Calculated properties

Q: What does DFT (r2SCAN) give for the Ga2GeS (110) surface (I-42d, tetragonal) (terminated by Ga2GeS over Ga2GeS, from the bulk band edges)?
A: The CBM depth below vacuum is 4.01 eV.

Q: What does r2SCAN+U give for the CrSiF6 (010) surface (P-1, triclinic) (terminated by F over 2 F, from the bulk band edges)?
A: The CBM depth below vacuum is 4.23 eV.

Task: estimate the hybrid DFT (HSE06) result for the InGeTe3 (10-13) surface (P-31m, trigonal) (terminated by Te over Te, half a plane of Ge, Te, In, Te and Te, from the bulk band edges).
Answer: CBM depth below vacuum 4.55 eV

Task: estimate the DFT (r2SCAN) result for the (110) surface of YBiO4 (C2/c) (ending in O over Y, from the bulk band edges).
Answer: CBM depth below vacuum 4.57 eV

Task: estimate the hybrid DFT (HSE06) result for the (10-2) surface of K2AgF4 (P21/c) (ending in K over F and F, from the bulk band edges).
Answer: CBM depth below vacuum 3.47 eV

Task: estimate the hybrid DFT (HSE06) result for the monoclinic Sr2CoWO6 (001) surface (terminated by 2 O over CoW, from the bulk band edges).
Answer: CBM depth below vacuum 2.98 eV

Task: estimate the hybrid DFT (HSE06) result for the KGdPdO3 (001) surface (C2/m, monoclinic) (terminated by K over O, from the bulk band edges).
Answer: CBM depth below vacuum 0.67 eV

Task: estimate the DFT (r2SCAN) result for the (112) surface of SrS2 (I4/mcm) (ending in S over Sr2S2, from the bulk band edges).
Answer: CBM depth below vacuum 2.33 eV

Q: What does DFT (r2SCAN) give for the half-Heusler HfPdSn (100) surface (terminated by Pd over HfSn, from the bulk band edges)?
A: The CBM depth below vacuum is 3.77 eV.

Task: estimate the hybrid DFT (HSE06) result for the (110) surface of Mg2PN3 (Cmc21) (ending in N over MgPN, from the bulk band edges).
Answer: CBM depth below vacuum 0.98 eV

Task: estimate the r2SCAN+U result for the alpha-MnF4 (101) surface (terminated by 2 F (out of 3 F) over F, F (out of 3 F) and Mn, from the bulk band edges).
Answer: CBM depth below vacuum 8.02 eV

Task: estimate the DFT (r2SCAN) result for the Sr3ZnPtO6 (10-11) surface (R-3c, rhombohedral) (terminated by Sr over O, from the bulk band edges).
Answer: CBM depth below vacuum 0.79 eV

Q: What does DFT (r2SCAN) give for the monoclinic InVO4 (110) surface (C2/m, monoclinic) (terminated by O over O and In, from the bulk band edges)?
A: The CBM depth below vacuum is 3.73 eV.

Task: estimate the hybrid DFT (HSE06) result for the Ba2BiScO6 (110) surface (Fm-3m, cubic) (terminated by half a plane of O over Ba2BiScO2, from the bulk band edges).
Answer: CBM depth below vacuum 3.86 eV

Q: What does hybrid DFT (HSE06) give for the C28H28Cu2I2N6S2 (001) surface (P-1, triclinic) (terminated by H (out of HS) over C, H, half a plane of H, C (out of CH2) and NI, from the bulk band edges)?
A: The CBM depth below vacuum is 3.19 eV.

Q: What does r2SCAN+rVV10 give for the LaI3 (021) surface (Cmcm, orthorhombic) (terminated by I over La, from the bulk band edges)?
A: The CBM depth below vacuum is 4.17 eV.

Task: estimate the DFT (r2SCAN) result for the Ba2WO5 (100) surface (Pnma, orthorhombic) (terminated by BaO2 (out of BaWO2) over O, W (out of BaWO2) and BaO, from the bulk band edges).
Answer: CBM depth below vacuum 1.83 eV

Task: estimate the hybrid DFT (HSE06) result for the Sr2Cu2ZnO2S2 (103) surface (I4/mmm, tetragonal) (terminated by Sr over Cu, from the bulk band edges).
Answer: CBM depth below vacuum 1.30 eV

Q: What does r2SCAN+rVV10 give for the Mg2Ga2Se5 (0001) surface (P-3m1, trigonal) (terminated by Se over Ga, from the bulk band edges)?
A: The CBM depth below vacuum is 4.36 eV.

Q: What does DFT (r2SCAN) give for the La2ScRhO6 (010) surface (P21/c, monoclinic) (terminated by 2 O over La, from the bulk band edges)?
A: The CBM depth below vacuum is 2.65 eV.

Task: estimate the DFT (r2SCAN) result for the Gd5Y11O24 (01-1) surface (P1, triclinic) (terminated by GdO3 over 2 Y, from the bulk band edges).
Answer: CBM depth below vacuum 0.63 eV

Q: What does hybrid DFT (HSE06) give for the Nb2O2F3 (100) surface (C2/c, monoclinic) (terminated by half a plane of F over F and Nb, from the bulk band edges)?
A: The CBM depth below vacuum is 4.99 eV.

Task: estimate the DFT (r2SCAN) result for the Ba4Sn3O10 (001) surface (I4/mmm, tetragonal) (terminated by O over Ba, from the bulk band edges).
Answer: CBM depth below vacuum 1.87 eV

Task: estimate the r2SCAN+rVV10 result for the (001) surface of SrBr2 (Pnma) (ending in half a plane of Br over Sr, half a plane of Br and 2 Br, from the bulk band edges).
Answer: CBM depth below vacuum 3.07 eV

Q: What does hybrid DFT (HSE06) give for the (110) surface of K3AuSn4 (Pmmn) (ending in half a plane of K over K and Sn, from the bulk band edges)?
A: The CBM depth below vacuum is 2.13 eV.

Task: estimate the DFT (r2SCAN) result for the 6H-ZnSe (11-20) surface (terminated by ZnSe over ZnSe, from the bulk band edges).
Answer: CBM depth below vacuum 4.05 eV
In experiments on ZnSe (cubic, F-43m), the electron affinity is 4.09 eV.

Task: estimate the hybrid DFT (HSE06) result for the Mg2GaSbN4 (110) surface (Pmn21, orthorhombic) (terminated by GaN over MgN, from the bulk band edges).
Answer: CBM depth below vacuum 3.21 eV

Q: What does DFT (r2SCAN) give for the (100) surface of BaSc2Si3O10 (P21/m) (ending in 2 O over O, from the bulk band edges)?
A: The CBM depth below vacuum is 1.45 eV.

Task: estimate the hybrid DFT (HSE06) result for the (001) surface of Ir4Ge5 (P-4c2) (ending in half a plane of IrGe2 over Ir, from the bulk band edges).
Answer: CBM depth below vacuum 4.30 eV

Q: What does r2SCAN+rVV10 give for the Cu(SCN)2 (100) surface (P-1, triclinic) (terminated by S over C, from the bulk band edges)?
A: The CBM depth below vacuum is 5.54 eV.

Q: What does r2SCAN+rVV10 give for the (1-11) surface of BaAg2GeSeS3 (P1) (ending in SeS over BaAg2Ge, from the bulk band edges)?
A: The CBM depth below vacuum is 3.90 eV.

Task: estimate the hybrid DFT (HSE06) result for the (01-12) surface of CaZn(CO3)2 (R-3) (ending in half a plane of O over C, O, half a plane of O and CaZn, from the bulk band edges).
Answer: CBM depth below vacuum 2.22 eV